GeSi₉ (No. 160) (+1.5% biaxial strain in the (0001) plane) was studied in GFN1-xTB (tight binding), where its hole mass (harmonic mean over directions) equals 0.304 m_e, its energy relative to the unstrained cell equals 5.355 meV/atom and its mean in-plane stress, positive in tension equals 2.500 GPa. Within r²SCAN, PbCaSn2O6 (P4/mmm) (remark: doubtful) is found to have a hole mass (harmonic mean over directions) of 1.712 m_e. β-Ge3N4 (P63/m) was studied in GGA-PBE (remark: doubtful), where its hole mass (harmonic mean over directions) equals 6.293 m_e. Within GGA-PBE, AlGa₂P₃ (No. 21) (+3% biaxial strain in the (010) plane, other dimensions held) is found to have a hole mass (harmonic mean over directions) of 0.228 m_e, an energy relative to the unstrained cell of 19.04 meV/atom and a mean in-plane stress, positive in tension of 4.715 GPa. Within LDA, ClIIn₂ (No. 38) (+2.4% biaxial strain in the (001) plane) is found to have a hole mass (harmonic mean over directions) of 0.261 m_e, an energy relative to the unstrained cell of 4.549 meV/atom and a mean in-plane stress, positive in tension of 0.977 GPa. BaO₆PbZr₂ (No. 25) was studied in LDA (remark: doubtful), where its hole mass (harmonic mean over directions) equals 1.677 m_e. Within LDA, BaCaHf2O6 (P4/mmm) (remark: doubtful) is found to have a hole mass (harmonic mean over directions) of 1.216 m_e. Within LDA, PtS₄Sn (No. 156) (+1.6% biaxial strain in the (0001) plane, other dimensions held) (remark: doubtful) is found to have a hole mass (harmonic mean over directions) of 1.084 m_e. Within revPBE+D3, O₂Si (No. 46) (+1% biaxial strain in the (001) plane) (remark: doubtful: it relaxed to a cell whose proportions differ from the given one's by over 8%) is found to have a hole mass (harmonic mean over directions) of 3.247 m_e, an energy relative to the unstrained cell of 1.635 meV/atom and a mean in-plane stress, positive in tension of 1.515 GPa. Cr₂CuK₃O₈ (No. 164) was studied in r²SCAN (remark: doubtful), where its hole mass (harmonic mean over directions) equals 5.592 m_e. Within GGA-PBE, CoSiV (No. 216) (-3% biaxial strain in the (001) plane, other dimensions held) is found to have a hole mass (harmonic mean over directions) of 0.641 m_e, an energy relative to the unstrained cell of 36.38 meV/atom and a mean in-plane stress, positive in tension of -15.70 GPa. CdMgO₆Sn₂ (No. 146) was studied in PBE+D3, where its hole mass (harmonic mean over directions) equals 2.290 m_e. InBNP (P-6m2) was studied in LDA, where its hole mass (harmonic mean over directions) equals 0.350 m_e, its shear modulus (Hill average) equals 27.78 GPa, its Young's modulus (Hill average) equals 74.02 GPa, its elastic constant C11 equals 340.1 GPa and its elastic constant C12 equals 192.6 GPa. Within revPBE, O₈Si₃Sn (No. 42) (remark: doubtful) is found to have a hole mass (harmonic mean over directions) of 2.039 m_e. SnWO5 (Pmc21) (+2% uniaxial strain along [001]) was studied in r2SCAN+SOC, where its hole mass (harmonic mean over directions) equals 5.100 m_e, its energy relative to the unstrained cell equals 0.681 meV/atom and its uniaxial stress, positive in tension equals 0.694 GPa. GaScCl6 (R3) was studied in revPBE, where its hole mass (harmonic mean over directions) equals 2.540 m_e.